DFT results

* NiTi$_2$Te$_4$ in C2/m: DFT-HSE06 theoretical gap of one spin 0.41 eV
* Sr$_5$Ca$_3$MnFe$_7$O$_{24}$ in Cm: DFT-HSE06 theoretical gap of one spin 1.89 eV
* TlNiPuS3 in Cmcm: DFT-HSE06 theoretical gap of one spin 3.46 eV
* Ba$_3$In$_2$PaO$_9$ in P$\bar{3}$m1: DFT-HSE06 theoretical gap of one spin 5.11 eV
* CoGa$_2$Se$_4$ in P$\bar{3}$m1: DFT-HSE06 theoretical gap of one spin 2.04 eV
* Ba$_4$CrTa$_3$O$_{12}$ in Im$\bar{3}$m: DFT-HSE06 theoretical gap of one spin 4.49 eV
* Ca$_3$PuTi$_4$O$_{12}$ in Pm: DFT-HSE06 theoretical gap of one spin 4.47 eV
* Cs$_2$CePa$_2$Se$_6$ in C2/m: DFT-HSE06 theoretical gap of one spin 3.33 eV
* Ca2PaPuN4 in P2/m: DFT-HSE06 theoretical gap of one spin 2.51 eV
* Rb$_2$Cu$_3$FeF$_{12}$ in C2/m: DFT-HSE06 theoretical gap of one spin 4.22 eV
* Ag$_6$MoF$_{12}$ in R$\bar{3}$: DFT-HSE06 theoretical gap of one spin 2.21 eV
* NaMn$_3$V$_4$O$_{12}$ in C2/m: DFT-HSE06 theoretical gap of one spin 4.31 eV